Simulation summary

Calculations on La3LuO6 in Cm with MACE-MPA-0 (machine-learned potential) (remark: doubtful: the cell and its end members may not have kept one structure) yield a formation energy referenced to the P3̄m1 phases of Lu₂O₃ and La₂O₃ of 37.19 meV atom⁻¹.

With HSEsol, we obtain for the (001) BiF₂Cl surface in Cmcm, No. 63 (7.2 Å slab) a calculated E_g of 4.48 eV.

With HSE06, we obtain for silver tetrathioarsenate in I4̄2m, No. 121 a calculated E_g^dir of 1.630 eV.

With HSE06, we obtain for the (101̄0) Mn₂Co₃Ge surface in P3̄m1, No. 164 (6.9 Å slab) a density of states within about 0.2 eV of the Fermi energy of 0.275 states/eV per atom, a spin polarisation near the Fermi level of -1.51 % and a maximum spin magnetic moment on a single atom of 4.110 μB.

With HSE06, we obtain for a V(La)[0] center in La₆Ga₂NO in Fm3̄m, No. 225 (30-atom supercell, referenced to the pure elements) (remark: doubtful: it includes the strain energy of another functional's geometry) an E_f of 1.62 eV.

With r²SCAN, we obtain for a V(Sn)[0] center in Ag₄SnBi in F4̄3m, No. 216 (supercell size: 24 atoms) an average displacement of first-nearest-neighbor atoms away from the defect site of -0.050 Å and a largest displacement magnitude among host-lattice atoms of 0.698 Å.

With HSE06, we obtain for a (11-20) film of La2NiCuO6 (about 11 Å thick) a work function φ of 5.82 eV.

Calculations on the (001) Ag₃In surface in Pmmn, No. 59 (5.1 Å slab) with PBEsol yield a work function φ of 4.42 eV.